Pd₂AgTe₄ (I4₁/amd), selenium atom occupying a tellurium lattice site, on 1 of 16 sublattice sites
functional: SOGGA
mean density of states in a window of roughly ±0.4 eV centred on EF: 0.571 states/eV per atom

InGa₅Sb₆ (P2), titanium atom occupying a gallium lattice site (site 2 of 3), on 1 of 10 sublattice sites
functional: DFT-r2SCAN
substitution energy: 0.8 eV

SiTe (Cmc21), sheet, 1 layer
functional: DFT (LDA)
energy of cleavage: 0.3 J m⁻²

Na₆TeSeH₂ (Fm3̄m)
functional: PBEsol+D3(BJ)
average volume per atom: 18 Å3/atom